Within PBEsol+DMFT, monoclinic V2SnPt2S10 in Cm, #8 is found to have a highest long-lived on-site d-electron moment in the paramagnetic (PM) phase of 0.982 μ_B, a max. instantaneous d moment of 1.977 μ_B and a m*/m_band of 1.717.
TaW3Co8 in P-4m2 was studied in PBEsol+DMFT, where its highest long-lived on-site d-electron moment in the paramagnetic (PM) phase equals 0.337 μ_B, its max. instantaneous d moment equals 1.518 μ_B and its m*/m_band equals 1.423.